Computed values

In1 Te3 Y1 (R3m) by r²SCAN+rVV10 => atomic volume 35.3 Å3/atom
Na2ZnS2 (Ibam) by Boltzmann equation in r²SCAN => fractional contribution of intermode tunnelling to κ_ph at room temperature from the phonon Boltzmann equation in r2SCAN 19.08 %, ratio of largest to smallest principal lattice thermal conductivity at room temperature from the phonon Boltzmann equation at the r²SCAN level 1.47, lattice thermal conductivity along the least conductive direction at room temperature (BTE, r2SCAN) 1.19 W/m·K, average phonon broadening relative to mode frequency at room temperature from the BTE with the r2SCAN functional 6.54 %, mean κ_lat at room temperature obtained by solving the phonon Boltzmann equation with r2SCAN force constants 1.39 W/m·K, mean phonon thermal conductivity κ_ph at room temperature and 20 nm grain size calculated with the r2SCAN functional 0.899 W/m·K
Br4 Cu2 Zn1 (P-42m) by DFT-HSE06 => highest Γ-point phonon frequency without LO–TO splitting (HSE06) 202 cm^-1, IR intensity of the strongest mode (HSE06) 151 km/mol per formula unit, volume-normalized sum of all IR mode intensities calculated with HSE06 2.72 km/mol per Å³, relative contribution of the most intense peak to the total infrared intensity at the HSE06 level 30 %, wavenumber of the most intense infrared band calculated with HSE06 202 cm^-1
Al2 B2 Fe3 (Cmmm), (010)-oriented surface by DFT-r2SCAN => surface energy per unit area 1.87 J m-2
As1 S4 Th5 (Immm), (010)-oriented surface by DFT-r2SCAN => work function 2.34 eV
rutile (TiO2) by r²SCAN+rVV10 => formation energy from the elements -3.37 eV atom⁻¹ [lab value: formation enthalpy -218 kcal/mol, or -3.151 eV/atom (rutile, 298 K)]
Ga3 Ir1 Y3 (Cmcm), wavelength: 633, thickness: 10 by r²SCAN, from the optical spectrum => free-carrier plasma energy 2.44 eV
SrSn3Se4 (R-3m), (0001) surface by r²SCAN+rVV10 => surface energy per unit area 0.38 J m-2